Relaxed structures from a DFT study of vanadium (V, which isn't a vacancy) on Al's site in YAl3N4 (Cm)

They can include metastable forms and reference structures, such as a clean host or a free molecule. Learned potentials proposed many of the starting structures, and made any amorphous part.

A periodic cell (Al26N36VY9, charge -4, atomic moments summing to 3.1 μB), relaxed in r2SCAN with forces of up to 0.15 eV/Å left:
72
Lattice="0 -9.8123 0 9.1326 0 5.0285 -8.6343 -4.9061 5.0669" pbc="T T T"
N 0.058 -8.141 1.397
N 0.002 -5.026 1.379
N 0.066 -1.705 1.409
Al 1.759 -4.961 2.018
Al 1.807 -8.198 2.066
Al 1.935 -1.739 2.056
Al -1.4 -8.177 2.494
Al -1.429 -4.948 2.509
Al -1.329 -1.678 2.58
N 4.796 -4.814 3.401
N -1.258 -9.799 3.499
N 4.796 -8.015 3.464
N -1.302 -6.566 3.522
N -1.304 -3.346 3.54
N 5.076 -1.616 3.783
N -4.646 -9.838 3.913
N -4.681 -6.579 3.874
N 1.255 -4.923 3.932
N -4.666 -3.267 3.905
N 1.119 -11.485 3.982
N 1.236 -8.175 3.952
Al -5.589 -8.22 4.356
Al 6.372 -8.19 4.429
Al -5.545 -4.915 4.387
Al -5.529 -11.458 4.45
Al 0.366 -9.829 4.479
Al 0.354 -6.553 4.487
Al 6.395 -4.869 4.461
Al 0.336 -3.297 4.508
Al 6.595 -1.597 4.675
Y 3.213 -1.632 4.838
Y 3.242 -8.25 4.922
Y 3.243 -4.896 4.948
Y -2.763 -9.741 5.081
Y -8.43 -8.245 5.136
Y -2.812 -13.145 5.189
Y -2.816 -6.504 5.172
Y -8.378 -4.934 5.18
N -6.22 -8.358 6.14
N -6.196 -4.858 6.199
N 3.378 -9.88 6.324
N 3.373 -6.562 6.257
N 3.377 -3.248 6.3
N -2.544 -11.395 6.37
N -5.829 -11.462 6.522
N 0.119 -9.821 6.502
N -2.46 -8.152 6.466
N 6.018 -8.197 6.503
N 0.162 -6.546 6.495
N -2.382 -4.924 6.489
N 5.996 -4.915 6.489
N 0.135 -3.251 6.529
N 6.109 -1.649 6.631
Al -0.843 -11.434 7.115
Al 5.066 -9.86 7.093
Al 5.036 -6.572 7.073
Al 5.058 -3.248 7.101
Al -0.758 -8.16 7.192
Al -0.746 -4.907 7.231
Al 1.891 -9.843 7.409
Al 1.905 -6.554 7.382
V -4.334 -5.12 7.392
Al 1.909 -3.261 7.423
Al -4.001 -11.388 7.532
Al -3.83 -7.925 7.708
N 1.975 -8.189 8.311
N 1.996 -4.919 8.329
N 2.008 -11.452 8.453
N -1.396 -11.415 8.981
N -1.205 -14.651 9.122
N -1.252 -8.2 9.072
Y 0.494 -11.5 10.06

A periodic cell (Al26N36VY9, charge -3, atomic moments summing to 2.5 μB), relaxed in r2SCAN with forces of up to 0.32 eV/Å left:
72
Lattice="0 -9.8123 0 9.1326 0 5.0285 -8.6343 -4.9061 5.0669" pbc="T T T"
Y 0.018 -6.516 0.012
Y 0.018 -3.302 0.015
N 0.057 -8.12 1.36
N 0.119 -4.91 1.409
N 0.062 -1.699 1.364
Al 1.819 -8.221 2.031
Al 1.826 -1.591 2.036
Al 1.839 -4.908 2.095
Al -1.367 -8.152 2.494
Al -1.364 -4.91 2.507
Al -1.366 -1.666 2.495
V 4.968 -9.824 2.928
N -1.177 -9.815 3.429
N 4.739 -4.911 3.376
N 4.827 -7.884 3.487
N -1.244 -6.533 3.514
N -1.247 -3.286 3.514
N 4.824 -1.944 3.498
N 1.28 -8.178 3.92
N -4.673 -6.532 3.943
N -4.668 -3.28 3.946
N 1.282 -1.636 3.925
N -4.65 -9.812 3.951
N 1.301 -4.907 3.973
Al -5.619 -4.905 4.403
Al 6.344 -4.908 4.417
Al -5.536 -11.446 4.454
Al 0.423 -9.813 4.454
Al -5.537 -8.181 4.454
Al 6.337 -8.191 4.545
Al 0.407 -6.558 4.484
Al 0.406 -3.257 4.485
Al 6.338 -1.627 4.55
Y 3.286 -11.373 4.96
Y -2.7 -9.813 4.974
Y 3.286 -8.254 4.95
Y 3.271 -4.906 5.015
Y -2.775 -6.492 5.123
Y -8.507 -4.911 5.121
Y -2.772 -3.326 5.129
N -6.278 -4.904 6.173
N -2.543 -11.419 6.346
N -2.542 -8.208 6.348
N 3.373 -6.573 6.336
N 3.375 -3.244 6.341
N -2.361 -4.912 6.447
N -5.838 -11.438 6.488
N 0.094 -9.813 6.51
N 3.27 -9.811 6.459
N -5.836 -8.192 6.488
N 0.149 -6.591 6.49
N 6.019 -4.909 6.497
N 0.147 -3.224 6.492
N 6.038 -8.151 6.578
N 6.038 -1.663 6.577
Al 5.019 -9.812 7.035
Al -0.858 -11.443 7.133
Al -0.857 -8.183 7.133
Al 5.042 -6.552 7.123
Al 5.046 -3.264 7.125
Al -0.692 -4.908 7.174
Al 1.89 -6.577 7.429
Al 1.889 -3.24 7.43
Al -4.04 -11.39 7.46
Al 1.824 -9.813 7.503
Al -4.041 -8.243 7.461
N 1.937 -4.909 8.325
N 1.983 -11.463 8.485
N 1.982 -8.165 8.487
N -1.368 -11.425 9.009
N -1.367 -8.202 9.01
N -1.338 -4.908 9.028

A periodic cell (Al26N36VY9, charge -3, atomic moments summing to 3.6 μB), relaxed in r2SCAN with forces of up to 0.21 eV/Å left:
72
Lattice="0 -9.8123 0 9.1326 0 5.0285 -8.6343 -4.9061 5.0669" pbc="T T T"
Y 0.029 -6.512 0.024
Y 0.084 -9.795 0.081
N -0.007 -8.105 1.393
N 0.139 -4.888 1.399
N 0.067 -1.703 1.351
Al 1.766 -8.195 2.04
Al 1.829 -1.575 2.031
Al 1.856 -4.897 2.098
Al -1.357 -4.885 2.489
Al -1.356 -1.672 2.493
Al -1.452 -8.147 2.56
V 4.957 -0.067 2.843
N -1.178 -9.858 3.435
N 4.755 -4.928 3.388
N 4.83 -7.958 3.514
N -1.222 -6.467 3.495
N -1.256 -3.281 3.501
N 4.855 -1.936 3.597
N 1.26 -8.168 3.93
N -4.702 -6.476 3.917
N -4.674 -3.275 3.944
N 1.265 -1.642 3.918
N -4.674 -9.856 3.95
N 1.313 -4.892 3.971
Al -5.478 -8.171 4.435
Al -5.635 -4.882 4.411
Al 6.36 -4.907 4.428
Al -5.54 -11.464 4.466
Al 0.406 -9.816 4.453
Al 6.378 -8.132 4.523
Al 0.395 -6.532 4.481
Al 0.389 -3.262 4.474
Al 6.411 -1.706 4.567
Y 3.25 -8.233 4.946
Y -2.717 -9.764 4.973
Y 3.278 -4.888 5.008
Y 3.232 -1.588 4.957
Y -8.534 -8.203 5.057
Y -2.781 -6.579 5.054
Y -2.77 -3.336 5.126
N -6.309 -4.866 6.184
N 3.355 -6.56 6.316
N -2.545 -11.43 6.357
N 3.336 -9.819 6.395
N -2.517 -8.207 6.426
N -2.387 -4.955 6.418
N 3.353 -3.238 6.356
N -5.846 -11.445 6.507
N 0.132 -9.82 6.5
N -5.812 -8.172 6.501
N 5.996 -8.165 6.503
N 0.159 -6.583 6.499
N 6.015 -4.897 6.483
N 0.13 -3.238 6.486
N 6.039 -1.644 6.563
Al -0.854 -11.437 7.119
Al 5.033 -9.809 7.106
Al -0.829 -8.189 7.137
Al 5.029 -6.547 7.103
Al 5.036 -3.255 7.124
Al -0.728 -4.926 7.169
Al 1.895 -6.56 7.438
Al 1.86 -3.25 7.44
Al -4.018 -11.426 7.481
Al 1.881 -9.823 7.484
Al -4.007 -8.225 7.5
N 2.045 -8.177 8.442
N 1.899 -4.902 8.352
N 1.985 -11.463 8.475
N -1.352 -11.416 9.001
N -1.313 -8.223 9.033
N -1.405 -4.921 9.043

A periodic cell (Al26N36VY9, charge -1, atomic moments summing to 2.4 μB), relaxed in r2SCAN with forces of up to 0.23 eV/Å left:
72
Lattice="0 -9.8123 0 9.1326 0 5.0285 -8.6343 -4.9061 5.0669" pbc="T T T"
N 0.075 -8.164 1.321
N 0.075 -1.657 1.322
N 0.136 -4.91 1.393
Al 1.814 -8.214 2.033
Al 1.814 -1.602 2.034
Al 1.85 -4.909 2.097
Al -1.354 -8.165 2.472
Al -1.357 -4.91 2.475
Al -1.354 -1.656 2.473
V 5.021 -9.816 2.851
N -1.207 -9.816 3.424
N 4.746 -4.91 3.385
N 4.788 -7.929 3.541
N -1.234 -6.542 3.471
N -1.234 -3.28 3.473
N 4.787 -1.891 3.543
N 7.074 -9.813 3.911
N 1.266 -8.179 3.913
N 1.265 -1.634 3.913
N -4.622 -9.812 3.971
N -4.672 -6.529 3.951
N 1.301 -4.907 3.968
N -4.672 -3.284 3.951
Al 0.398 -9.813 4.442
Al 6.347 -4.907 4.432
Al -5.519 -11.446 4.464
Al -5.519 -8.18 4.464
Al 6.343 -8.074 4.55
Al 0.401 -6.548 4.466
Al -5.603 -4.907 4.478
Al 0.401 -3.268 4.467
Al 6.343 -1.742 4.551
Y -2.683 -9.814 5.032
Y 3.214 -8.207 4.991
Y 3.265 -4.908 5.012
Y 3.213 -1.61 4.993
Y 9.092 -0.004 5.016
Y -2.758 -13.1 5.066
Y -8.578 -11.425 5.072
Y -8.578 -8.208 5.072
Y -2.757 -6.527 5.065
N -6.075 -4.908 6.35
N -2.542 -11.448 6.381
N 3.354 -9.814 6.408
N -2.543 -8.18 6.381
N 3.354 -6.554 6.357
N -2.409 -4.908 6.367
N 3.356 -3.263 6.358
N -5.832 -11.447 6.499
N 0.114 -9.813 6.492
N -5.833 -8.182 6.5
N 6.032 -8.163 6.54
N 0.142 -6.568 6.501
N 6.017 -4.908 6.489
N 0.143 -3.246 6.502
N 6.032 -1.652 6.54
Al -0.839 -11.446 7.133
Al 5.051 -9.813 7.119
Al -0.84 -8.18 7.133
Al 5.037 -6.541 7.123
Al -0.738 -4.907 7.106
Al 5.038 -3.274 7.123
Al -4.041 -11.409 7.484
Al 1.878 -9.814 7.48
Al -4.042 -8.223 7.484
Al 1.887 -6.559 7.468
Al 1.888 -3.259 7.468
N 1.928 -4.909 8.424
N 2.012 -11.446 8.467
N 2.011 -8.183 8.467
N -1.35 -11.414 9.015
N -1.35 -8.212 9.015

A periodic cell (Al26N36VY9, charge +1, atomic moments summing to 0.9 μB), relaxed in r2SCAN with forces of up to 0.22 eV/Å left:
72
Lattice="0 -9.8123 0 9.1326 0 5.0285 -8.6343 -4.9061 5.0669" pbc="T T T"
Y 0.016 -0.004 0.017
N 0.158 -8.169 1.346
N 0.142 -4.909 1.341
N 0.156 -1.65 1.346
Al 1.845 -8.149 2.105
Al 1.841 -4.908 2.087
Al 1.843 -1.665 2.104
Al -1.328 -8.177 2.451
Al -1.335 -4.909 2.45
Al -1.329 -1.64 2.452
N -1.19 -9.815 3.421
N 4.726 -8.159 3.395
N -1.217 -6.548 3.445
N 4.708 -4.908 3.428
N -1.218 -3.272 3.446
N 4.727 -1.655 3.395
N -4.626 -9.813 3.961
N 1.302 -8.17 3.969
N -4.628 -6.543 3.967
N 1.279 -4.908 3.955
N -4.63 -3.273 3.967
N 1.301 -1.645 3.967
Al -5.519 -4.909 4.444
Al -5.52 -11.444 4.473
Al 0.413 -9.814 4.47
Al -5.519 -8.184 4.473
Al 6.357 -8.173 4.478
Al 0.402 -6.543 4.475
Al 6.323 -4.909 4.458
Al 0.401 -3.274 4.475
Al 6.355 -1.643 4.478
Y -2.684 -9.813 5.022
Y 3.234 -8.17 5.05
Y 3.201 -4.911 5.043
Y 3.231 -1.65 5.048
Y -2.706 -6.537 5.052
Y -2.708 -3.275 5.05
N -2.565 -11.447 6.379
N 3.353 -9.817 6.375
N -2.566 -8.179 6.379
N 3.361 -6.545 6.388
N 3.36 -3.276 6.386
N -5.816 -11.442 6.524
N 0.1 -9.813 6.509
N -5.817 -8.186 6.524
N 6.023 -8.179 6.484
N 0.102 -6.541 6.516
N -5.81 -4.908 6.543
N -2.542 -4.906 6.456
N 6.028 -4.908 6.495
N 0.103 -3.275 6.516
N 6.022 -1.639 6.486
Al -0.861 -11.447 7.133
Al 5.06 -9.815 7.123
Al -0.862 -8.181 7.133
Al 5.069 -6.539 7.123
Al 5.068 -3.277 7.123
Al -0.799 -4.907 7.17
Al -4.054 -11.41 7.47
Al 1.871 -9.815 7.487
Al -4.055 -8.218 7.471
Al 1.878 -6.552 7.494
V -4.04 -4.907 7.529
Al 1.879 -3.265 7.495
N 2.003 -11.446 8.477
N 2.003 -8.183 8.476
N 1.99 -4.909 8.476
N -1.428 -11.451 9.004
N -1.429 -8.176 9.004
N -1.42 -4.907 9.025
Y 0.508 -11.446 10.087
Y 0.507 -8.185 10.086

A periodic cell (Al26N36VY9, charge +2), relaxed in r2SCAN with forces of up to 0.23 eV/Å left:
72
Lattice="0 -9.8123 0 9.1326 0 5.0285 -8.6343 -4.9061 5.0669" pbc="T T T"
Y 0.037 -9.813 0.052
N 0.158 -8.168 1.358
N 0.143 -4.909 1.355
N 0.157 -1.649 1.357
Al 1.863 -8.161 2.088
Al 1.859 -4.907 2.072
Al 1.862 -1.655 2.087
Al -1.339 -8.183 2.447
Al -1.357 -4.909 2.433
Al -1.339 -1.633 2.448
N -1.209 -9.814 3.425
N 4.734 -8.185 3.409
N -1.244 -6.547 3.44
N 4.715 -4.907 3.416
N -1.244 -3.271 3.439
N 4.733 -1.626 3.407
N -4.636 -9.814 3.95
N 1.28 -4.908 3.946
N 1.288 -8.17 3.962
N -4.62 -6.54 3.971
N -4.621 -3.275 3.969
N 1.287 -1.644 3.961
Al 0.399 -6.538 4.387
Al 0.399 -3.278 4.385
Al -5.514 -11.443 4.48
Al 0.399 -9.814 4.462
Al -5.513 -8.184 4.482
Al 6.31 -8.121 4.47
Al -5.509 -4.908 4.485
Al 6.314 -4.907 4.465
Al 6.308 -1.692 4.47
Y -2.711 -9.812 5.024
Y 3.223 -8.175 5.04
Y 3.213 -4.911 5.033
Y 3.223 -1.643 5.039
Y -8.621 -11.446 5.069
Y -8.621 -8.186 5.069
Y -2.702 -6.526 5.063
Y -2.704 -3.28 5.061
N -2.565 -11.456 6.373
N 3.353 -9.816 6.37
N -2.566 -8.166 6.373
N 3.36 -6.54 6.388
N 3.359 -3.279 6.386
N -5.812 -11.447 6.521
N 0.098 -9.811 6.515
N -5.811 -8.181 6.521
N 6.034 -8.182 6.468
N 0.056 -6.496 6.549
N -5.786 -4.908 6.526
N -2.429 -4.902 6.52
N 6.024 -4.907 6.489
N 0.063 -3.314 6.544
N 6.034 -1.633 6.468
Al 5.058 -9.814 7.11
Al 5.072 -6.537 7.121
Al 5.07 -3.278 7.121
Al -0.89 -11.406 7.158
Al -0.89 -8.217 7.159
V -0.802 -4.901 7.192
Al -4.051 -11.438 7.49
Al 1.884 -9.813 7.491
Al -4.052 -8.187 7.49
Al 1.941 -6.543 7.544
Al 1.94 -3.273 7.544
Al -4.093 -4.905 7.551
N 2.002 -11.448 8.479
N 2.003 -8.179 8.48
N 1.993 -4.908 8.506
N -1.425 -11.438 9.009
N -1.425 -8.187 9.01
N -1.382 -4.908 8.961

A periodic cell (Al26N36VY9, atomic moments summing to 1.8 μB), relaxed in r2SCAN with forces of up to 0.14 eV/Å left:
72
Lattice="0 -9.8123 0 9.1326 0 5.0285 -8.6343 -4.9061 5.0669" pbc="T T T"
N 0.15 -8.178 1.338
N 0.149 -4.908 1.344
N 0.15 -1.638 1.339
Al 1.86 -8.182 2.072
Al 1.857 -4.907 2.08
Al 1.861 -1.631 2.072
Al -1.335 -4.908 2.449
Al -1.335 -8.177 2.451
Al -1.335 -1.637 2.451
N -1.209 -9.813 3.432
N 4.694 -8.163 3.436
N -1.216 -6.543 3.44
N 4.713 -4.907 3.426
N -1.217 -3.272 3.439
N 4.694 -1.648 3.437
N 1.293 -8.186 3.931
N 1.292 -4.906 3.948
N 1.292 -1.627 3.929
N -4.629 -9.812 3.969
N 7.144 -9.813 4.034
N -4.633 -6.534 3.978
N -4.633 -3.28 3.977
Al 0.411 -6.557 4.439
Al 0.41 -3.257 4.438
Al -5.512 -11.448 4.488
Al 0.404 -9.813 4.451
Al -5.512 -8.178 4.488
Al 6.3 -8.164 4.479
Al -5.538 -4.908 4.477
Al 6.326 -4.907 4.454
Al 6.301 -1.649 4.479
Y -2.7 -9.812 5.044
Y 9.108 -9.815 5.029
Y 3.2 -8.175 5.048
Y 3.219 -4.91 5.043
Y 3.198 -1.643 5.048
Y -8.626 -11.448 5.062
Y -8.626 -8.18 5.062
Y -2.697 -6.532 5.068
Y -2.699 -3.28 5.067
N -2.565 -11.448 6.395
N 3.361 -9.815 6.385
N -2.567 -8.176 6.396
N 3.378 -6.541 6.39
N -2.542 -4.906 6.447
N 3.378 -3.278 6.389
N -5.815 -11.447 6.519
N 0.112 -9.812 6.507
N -5.815 -8.179 6.519
N 6.025 -8.17 6.516
N 0.165 -6.632 6.463
N -5.803 -4.907 6.516
N 6.036 -4.907 6.499
N 0.166 -3.182 6.462
N 6.025 -1.644 6.516
Al -0.856 -11.429 7.131
Al 5.065 -9.814 7.128
Al -0.857 -8.196 7.133
Al 5.075 -6.539 7.137
Al 5.074 -3.275 7.136
V -0.748 -4.906 7.164
Al -4.051 -11.444 7.507
Al 1.885 -9.814 7.499
Al -4.051 -8.181 7.508
Al 1.896 -6.564 7.488
Al -4.044 -4.906 7.546
Al 1.896 -3.252 7.488
N 2.012 -11.445 8.488
N 2.012 -8.184 8.488
N 1.961 -4.908 8.455
N -1.425 -11.449 9.006
N -1.426 -8.176 9.006

A periodic cell (Al26N36VY9, charge -2, atomic moments summing to 3 μB), relaxed in r2SCAN with forces of up to 0.32 eV/Å left:
72
Lattice="0 -9.8123 0 9.1326 0 5.0285 -8.6343 -4.9061 5.0669" pbc="T T T"
N 0.128 -8.214 1.271
N 0.177 -4.905 1.316
N 0.128 -1.599 1.271
Al 1.821 -8.202 2.045
Al 1.823 -1.61 2.045
Al 1.875 -4.906 2.071
Al -1.335 -8.188 2.416
Al -1.312 -4.907 2.426
Al -1.334 -1.626 2.415
Al 4.478 -9.815 2.536
N -1.227 -9.813 3.425
N -1.184 -6.551 3.365
N 4.717 -4.909 3.413
N -1.186 -3.262 3.367
N 4.62 -8.138 3.501
N 4.62 -1.679 3.501
N 1.261 -8.193 3.879
N 1.335 -4.904 3.927
N 1.26 -1.617 3.88
N -4.623 -9.812 3.978
N -4.555 -6.545 4.014
N -4.553 -3.267 4.014
N 7.018 -9.812 4.12
Al 0.388 -9.811 4.424
Al 0.402 -6.536 4.444
Al 6.328 -4.907 4.447
Al 0.402 -3.276 4.444
Al -5.478 -11.464 4.499
Al -5.479 -8.161 4.498
Al 6.254 -8.174 4.508
Al -5.452 -4.906 4.53
Al 6.254 -1.639 4.508
Y 3.11 -11.476 5.087
Y -2.698 -9.816 5.054
Y 3.111 -8.152 5.088
Y -2.588 -6.503 5.098
Y 3.252 -4.907 5.052
Y -2.586 -3.316 5.1
N 0.26 -12.882 6.396
N -2.563 -11.456 6.417
N 3.362 -9.815 6.395
N -2.563 -8.176 6.416
N 0.26 -6.748 6.394
N 3.406 -6.524 6.418
N 3.409 -3.291 6.418
N -5.818 -11.457 6.514
N 0.12 -9.815 6.518
N -5.818 -8.169 6.514
N 6.009 -8.162 6.544
N -5.845 -4.906 6.545
N -2.764 -4.911 6.49
N 6.049 -4.907 6.492
N 6.011 -1.649 6.543
Al -0.827 -11.445 7.119
Al 5.068 -9.813 7.132
Al -0.827 -8.183 7.117
V -0.836 -4.909 7.102
Al 5.096 -6.539 7.171
Al 5.099 -3.274 7.171
Al -4.061 -11.464 7.516
Al 1.895 -9.815 7.523
Al -4.06 -8.165 7.516
Al 1.883 -6.534 7.491
Al 1.886 -3.282 7.49
N 2.044 -11.454 8.499
N 2.043 -8.175 8.497
N 2.118 -4.907 8.493
N -1.435 -11.457 9.008
N -1.436 -8.168 9.007
Y 0.438 -4.907 9.94
Y 0.51 -11.45 10.07
Y 0.508 -8.173 10.069

A periodic cell (Al26N36VY9, charge -4), relaxed in r2SCAN with forces of up to 0.23 eV/Å left:
72
Lattice="0 -9.8123 0 9.1326 0 5.0285 -8.6343 -4.9061 5.0669" pbc="T T T"
N 0.094 -8.215 1.22
N 0.128 -5.002 1.172
N 0.142 -1.557 1.231
Al 1.79 -8.218 2.016
Al 1.81 -4.974 1.974
Al 1.81 -1.597 2.048
Al -1.355 -8.208 2.394
Al -1.301 -4.98 2.37
Al -1.311 -1.609 2.385
Al 4.452 -6.446 2.509
Al 4.505 -3.208 2.497
Al 4.559 -9.741 2.554
N -1.249 -3.297 3.221
N -1.233 -9.83 3.426
N -1.216 -6.603 3.373
N 4.574 -8.068 3.509
N 4.548 -4.8 3.53
N 4.557 -1.603 3.533
N 1.256 -5.04 3.738
N 1.239 -8.259 3.866
N 1.195 -1.675 3.864
N -4.627 -9.79 3.98
N 7.143 -3.216 3.993
N 6.951 -9.759 4.144
N -4.49 -6.561 4.072
N 6.974 -6.42 4.051
N -4.549 -3.284 4.07
Al 0.357 -9.875 4.441
Al 0.39 -6.601 4.386
Al 0.336 -3.422 4.375
Al -5.439 -11.457 4.547
Al -5.487 -8.146 4.505
Al 6.198 -8.118 4.516
Al 6.208 -1.583 4.531
Al -5.402 -4.934 4.611
Al 6.181 -4.823 4.556
Y -2.516 -12.957 5.124
Y -2.714 -9.641 5.054
Y 3.088 -8.17 5.083
Y 3.023 -1.757 5.145
Y -2.49 -6.344 5.201
Y 3.001 -4.853 5.163
N 1.105 -3.686 6.108
N -2.794 -11.226 6.416
N 3.336 -9.847 6.37
N 0.219 -6.726 6.397
N 3.395 -6.538 6.426
N -5.859 -11.475 6.503
N -5.866 -8.176 6.493
N -2.612 -8.057 6.488
N -2.651 -4.722 6.518
N 3.663 -3.285 6.478
N 6.056 -11.411 6.564
N 0.065 -9.837 6.568
N 5.97 -8.167 6.573
N -5.81 -4.906 6.578
N 6.07 -4.936 6.555
V -0.469 -4.248 6.84
Al 5.047 -9.822 7.131
Al -1.111 -11.496 7.239
Al -0.87 -8.153 7.166
Al 5.091 -6.527 7.199
Al 5.274 -3.279 7.242
Al 1.883 -9.841 7.529
Al 1.878 -6.556 7.494
Al 2.191 -3.352 7.616
N 2.142 -11.457 8.497
N 2.028 -8.192 8.495
N 2.18 -5.003 8.577
Y 0.373 -4.894 9.85
Y 0.419 -11.533 9.87
Y 0.478 -8.168 10.076

A periodic cell (Al26N36VY9, charge -4, atomic moments summing to 1.9 μB), relaxed in r2SCAN with forces of up to 0.18 eV/Å left:
72
Lattice="0 -9.8123 0 9.1326 0 5.0285 -8.6343 -4.9061 5.0669" pbc="T T T"
N 0.089 -8.216 1.238
N 0.141 -5.005 1.179
N 0.139 -1.582 1.224
Al 1.784 -8.209 2.032
Al 1.829 -4.973 1.968
Al 1.808 -1.603 2.036
Al -1.369 -8.215 2.398
Al -1.28 -4.986 2.395
Al -1.301 -1.613 2.393
Al 4.491 -9.746 2.549
Al 4.457 -6.45 2.513
Al 4.517 -3.2 2.509
N -1.231 -3.295 3.245
N -1.24 -9.836 3.434
N -1.217 -6.62 3.376
N 4.562 -8.072 3.521
N 4.549 -4.801 3.53
N 4.535 -1.591 3.548
N 1.271 -5.062 3.725
N 1.181 -1.66 3.827
N 1.237 -8.251 3.876
N -4.641 -9.792 3.975
N 7.134 -3.209 3.991
N -4.523 -13.081 4.067
N 7.008 -9.752 4.094
N -4.496 -6.556 4.066
N 6.984 -6.423 4.054
Al 0.397 -3.443 4.348
Al 0.362 -9.869 4.423
Al 0.384 -6.594 4.399
Al -5.439 -11.462 4.544
Al -5.492 -8.14 4.502
Al 6.201 -8.133 4.5
Al 6.208 -1.563 4.516
Al -5.388 -4.917 4.601
Al 6.177 -4.821 4.561
Y -2.522 -12.958 5.133
Y -2.732 -9.619 5.051
Y 3.086 -8.186 5.1
Y -2.506 -6.34 5.191
Y 2.998 -4.864 5.171
Y 2.974 -1.801 5.165
N 1.141 -3.549 6.06
N -2.791 -11.21 6.41
N 3.327 -9.874 6.372
N 0.238 -6.707 6.41
N 3.406 -6.551 6.434
N -5.853 -11.48 6.502
N -5.855 -8.172 6.489
N -2.605 -8.043 6.488
N -2.759 -4.722 6.495
N 3.713 -3.311 6.472
N 6.081 -11.402 6.559
N 0.056 -9.827 6.576
N 5.971 -8.18 6.562
N -5.849 -4.899 6.565
N 6.102 -4.943 6.565
V -0.553 -4.341 6.911
Al 5.041 -9.834 7.127
Al -1.121 -11.433 7.247
Al -0.865 -8.135 7.16
Al 5.102 -6.534 7.196
Al 5.311 -3.278 7.24
Al 1.879 -9.859 7.532
Al 1.889 -6.561 7.497
Al 2.214 -3.338 7.564
N 2.122 -11.48 8.512
N 2.024 -8.199 8.499
N 2.173 -4.975 8.556
Y 0.413 -11.532 9.906
Y 0.412 -4.902 9.896
Y 0.461 -8.186 10.067

A periodic cell (Al26N36VY9, charge -4, atomic moments summing to 3 μB), relaxed in r2SCAN with forces of up to 0.21 eV/Å left:
72
Lattice="0 -9.8123 0 9.1326 0 5.0285 -8.6343 -4.9061 5.0669" pbc="T T T"
N 0.157 -4.903 1.187
N 0.155 -8.21 1.282
N 0.156 -1.599 1.282
N 2.894 -9.811 1.602
Al 1.855 -8.219 2.042
Al 1.824 -4.905 2.007
Al 1.856 -1.591 2.042
Al -1.334 -4.906 2.311
Al -1.344 -8.193 2.369
Al -1.344 -1.62 2.369
Al 4.505 -6.527 2.497
Al 4.504 -3.289 2.497
Al 4.587 -9.815 2.583
N -1.231 -6.53 3.24
N -1.232 -3.281 3.241
N -1.216 -9.813 3.408
N 4.629 -8.129 3.529
N 4.581 -4.908 3.529
N 4.629 -1.688 3.53
N 1.248 -4.905 3.829
N 1.291 -8.209 3.863
N 7.152 -6.517 3.94
N 7.152 -3.295 3.939
N 1.289 -1.6 3.863
N -4.631 -9.812 3.953
N -4.417 -13.03 4.072
N 7.029 -9.812 4.103
N -4.42 -6.595 4.071
Al 0.355 -6.58 4.285
Al 0.356 -3.231 4.285
Al 0.391 -9.811 4.427
Al -5.445 -11.48 4.497
Al 6.272 -8.172 4.487
Al -5.445 -8.146 4.496
Al 6.249 -4.906 4.478
Al 6.273 -1.641 4.487
Al -5.178 -4.907 4.756
Y -2.724 -9.818 5.029
Y 3.117 -11.51 5.119
Y 3.118 -8.12 5.12
Y -2.42 -6.562 5.173
Y 3.056 -4.909 5.165
Y -2.417 -3.263 5.175
N -0.169 -12.82 6.058
N -0.175 -6.81 6.055
N 3.359 -9.816 6.367
N -2.72 -4.913 6.437
N -5.838 -11.454 6.511
N -2.68 -11.375 6.461
N 0.113 -9.813 6.546
N -2.682 -8.262 6.461
N -5.839 -8.169 6.51
N 6.001 -8.174 6.522
N 3.408 -6.518 6.502
N 6.019 -4.907 6.483
N 3.409 -3.298 6.501
N 6.001 -1.638 6.521
Al -0.913 -11.43 7.091
Al 5.064 -9.812 7.11
Al -0.915 -8.198 7.09
V -0.532 -4.913 7.142
Al 5.123 -6.536 7.219
Al 5.125 -3.278 7.218
Al 1.914 -9.815 7.533
Al 1.952 -6.317 7.685
Al 1.954 -3.497 7.685
N 2.093 -11.467 8.475
N 2.092 -8.163 8.475
N 2.422 -4.908 8.874
Y 0.494 -4.906 9.93
Y 0.503 -11.5 9.984
Y 0.502 -8.118 9.982
